First-principles data

r2SCAN+rVV10 gives the etch step (*O)3Si(OH) + HF(g) + NH3(g) → (*O)3SiF + H2O(g) + NH3(g) (HF replacing OH, with NH3 as the proton's relay) on amorphous SiO2 with 1.4 × 10¹⁴ free OH groups/cm² (Si site with initial Si-O bond lengths of 1.62, 1.64, 1.64 and 1.66 Å, cleavage of the 1.62 Å bond, 1.45 nm² surface cell) (remark: one patch of a glass that a learned potential made; one site of one small amorphous model; other bonds change too; the surface is metastable, as it has a lower form) a zero-point correction to the reaction energy (from the separated reactants to the separated products) of 0.03 eV.